DFT results

Compound  Symmetry  Case  Functional  Remark  Result
thermal ALD of Ru on Ru(0001) from Ru(dmpd)2, then O2, then H2  -  doses: 10 Pa for 2 s then 100 Pa for 10 s then 100 Pa for 10 s, with 5 s purges, dmpd: 2,4-dimethylpentadienyl  a mean-field microkinetic model on optB88-vdW//rev-vdW-DF2 (worse than guessing on published processes)  this model missed its lab check; the model has no sink for the precursor's carbon, so any that stays limits growth; no growth of Ru; that may be false, as this functional puts deposition too far uphill  net Ru deposition per ALD cycle at 200 °C 0.022 atoms/nm²
a-InGaO (In:Ga = 2:1)  -  Ga atom (bonded to 4 O at 1.83 to 1.90 Å), defect-free, quenched sample 1  r²SCAN  such values missed their lab check; a learned potential made the glass  ⁷¹Ga C_Q -15.8 MHz; electric field gradient asymmetry parameter 0.74
glassy HfSiO<sub>4</sub>  -  reaction Si-O + H2O → Si-OH + H-O of one molecule with one Si-O bond, at one 1.65 Å bond picked for a low transition state, with the attacked Si bonded to 4 O, and the leaving O to 1 Si and 2 Hf at angles of 102° and 127° to the bond, in the product  r2SCAN+rVV10  a learned potential made the glass; other bonds change too; the attacked bond doesn't fully break  Si···O separation of the attacked centre and the leaving atom 1.86 angstrom; distance between the attacked Si and the O of the molecule 1.77 angstrom; internuclear distance r from the transferred H to the O of the attacking molecule 2.45 angstrom; interatomic distance between the departing O and the migrating H 0.99 angstrom
FE ZrO<sub>2</sub>(111) (Pca2_1) between (111)-oriented tungsten plates with no voltage across them  -  6 cation planes thick, bcc W strained to fit the film, abrupt single-domain model, polarization counted from cubic fluorite  HSE06 band edges on the r2SCAN+rVV10 line-up  this method missed its lab check; the electrode is strained by up to 7.2%  Schottky barrier for electrons Φ<sub>Bn</sub> (P away from the contact) 1.26 eV; n-type Schottky barrier with polarisation pointing towards the interface 1.43 eV; hole SBH at the interface on the tail side of the polarization vector 4.30 eV; hole Schottky barrier height with polarization pointing toward the interface 4.14 eV
amorphous oxide with a metal composition of In:Ga:Zn = 1:1:2  -  Zn atom (neighbours O at 1.88, 1.92 and 1.97 Å; nearest metal In at 3.00 Å; 2.42 Å from the defect) at an O vacancy (charge +1; the missing O was bonded to 1 In and 2 Zn; nearest metals Zn at 1.9 Å, In at 2.0 Å, Zn at 2.4 Å, Zn at 2.8 Å and In at 3.4 Å)  LAK on r2SCAN geometries  not checked against measurements; a learned potential made the glass; the isotropic part lacks core polarization; this form is never the stable one in HSE06  isotropic part of the ⁶⁷Zn hyperfine interaction 13.5 MHz; principal ⁶⁷Zn HFCC (smallest in magnitude) 9.9 MHz; intermediate-magnitude ⁶⁷Zn A-tensor principal component 11.7 MHz; largest-magnitude ⁶⁷Zn A-tensor principal component 18.9 MHz
Cl-for-Se substitution in a suspended 2H Janus WSSe monolayer  -  -  dielectric-dependent range-separated hybrid r2SCAN  a further charge may be stable  stable charge state at midgap Fermi level 1 e; maximum stable charge state 1 e; minimum stable defect charge q<sub>min</sub> -1 e
cubic Al  Fm-3m, No. 225  (111) cleavage through a layer of substitutional Bi on Al sites, 3.63 Bi per nm² or 1 per 4 primitive cells of the plane, neutral cell, cut between atomic planes 2.30 Å apart  r²SCAN  the guests' form in the crystal is probably only metastable  unrelaxed separation energy at an opening displacement of 0.25 Å 0.084 J/m^2; unrelaxed separation energy at an opening displacement of 0.45 Å 0.233 J/m^2; unrelaxed separation energy at an opening displacement of 0.65 Å 0.388 J/m^2; unrelaxed separation energy at an opening displacement of 0.9 Å 0.563 J/m^2; unrelaxed separation energy at an opening displacement of 1.4 Å 0.830 J/m^2; unrelaxed separation energy at an opening displacement of 2.2 Å 1.071 J/m^2
SrTiO<sub>3</sub>/LaScO<sub>3</sub> superlattice (perovskite structure, (111) orientation)  -  1 and 1 cation planes in turn, stress-free, space group Pc, pseudocubic axes a ≤ b ≤ c  PBEsol on r2SCAN+rVV10 geometries  not checked against measurements  site-averaged aa component of the O Born effective charge tensor -2.88 e; mean O BEC along b -2.91 e; average Born effective charge of O along the c axis -2.91 e
amorphous SiO<sub>2</sub> with a surface OH density of 4.1 nm⁻²  -  C atom (in C4H8O; bonded to H, O and C, and to O of the surface) of reacted butanal (inserted into a surface Si-O bond), coverage 0.69 per nm²  r2SCAN on r2SCAN+rVV10 geometries  one small patch, and a learned potential made the glass; the surface is metastable, as it has a lower form; other products may be lower  ground-state partial charge on C from Bader analysis 1.05 e; C Bader charge (core-hole state, incl. hole charge) -0.03 e; change in adsorbate Bader electron population from the ground state to the core-hole state (overestimates electron transfer) 0.64
a-InZnO (In:Zn = 1:1)  -  Zn atom (bonded to 4 O; 3.40 Å from the defect) at an O vacancy holding two H (charge +2; as one H on metal and a hydroxyl; the missing O was bonded to 4 In; nearest metals In at 1.9 Å, In at 2.2 Å, In at 2.3 Å, In at 2.3 Å and Zn at 3.5 Å)  r²SCAN  not checked against measurements; a learned potential made the glass; without the cell's charged background, about 0.2 eV higher per unit of positive charge; with the core hole its sign may differ  initial-state zinc 1s core-electron binding energy minus its mean value in the film without defects 0.18 eV; initial-state chemical shift of the Zn 1s XPS binding energy from the same atom's defect-free value 0.13 eV
single Ni atom on freestanding pristine monolayer PtS<sub>2</sub> in the 1T phase  -  where it lands, in a periodic sheet of 48 atoms  HSE06+rVV10 on r2SCAN+rVV10 geometries  -  ε<sub>HOMO</sub> relative to E<sub>vac</sub> on the atom's side -5.87 eV; energy of the lowest unoccupied state referenced to the atom-side vacuum level -4.49 eV
Si nitride Si-N scission by H<sub>3</sub>PO<sub>4</sub> (Si(OH)<sub>2</sub>F-NHSiH<sub>3</sub> cluster, aqueous phase)  -  3 further explicit waters, etchant at 1 mol/L, associative path  B3LYP-D4/C-PCM  this method missed its lab check; ωB97M-V's Si-N barriers are far below those from measured etch rates  Gibbs free energy increase at 25 °C between the two points that define the ωB97M-V barrier 29.1 kJ mol⁻¹